Calculated properties

thermal ALD of HfN on Hf/N-terminated HfN(100) from Hf(N(CH3)2)4, then NH3, then H2 (doses: 10 Pa for 2 s then 100 Pa for 10 s then 100 Pa for 10 s, with 5 s purges) was studied in a mean-field microkinetic model on optB88-vdW//rev-vdW-DF2 (worse than guessing on published processes) (remark: this model missed its lab check; the model lacks some of a nitride's states, so a lack of growth may be false; growth from the precursor alone may be false; the model has no sink for the precursor's carbon, so any that stays limits growth; no growth of HfN; that may be false, as this functional puts deposition too far uphill), where its net growth per cycle of hafnium at a deposition temperature of 100 °C equals 0.00 atoms/nm² and its net growth per cycle of nitrogen at a deposition temperature of 100 °C equals 0.0089 atoms/nm².

Within a mean-field microkinetic model on optB88-vdW//rev-vdW-DF2 (worse than guessing on published processes), thermal ALD of HfSi on Si-terminated HfSi(210) (axes b < c < a) from HfCp2Cl2, then SiH2Cl2 (doses: 10 Pa for 2 s then 100 Pa for 10 s, with 5 s purges) (remark: this model missed its lab check; the model has no sink for the precursor's carbon, so any that stays limits growth; no growth of HfSi, with solid SiC favoured; that may be false, as this functional puts deposition too far uphill) is found to have a net growth per cycle of hafnium at a deposition temperature of 100 °C of 0.00 atoms/nm², a net growth per cycle of silicon at a deposition temperature of 100 °C of 0.00 atoms/nm², a net growth per cycle of hafnium at a deposition temperature of 300 °C of 0.00 atoms/nm², a net growth per cycle of silicon at a deposition temperature of 300 °C of 0.00 atoms/nm², a net growth per cycle of hafnium at a deposition temperature of 400 °C of 0.00 atoms/nm² and a net growth per cycle of silicon at a deposition temperature of 400 °C of 0.00 atoms/nm².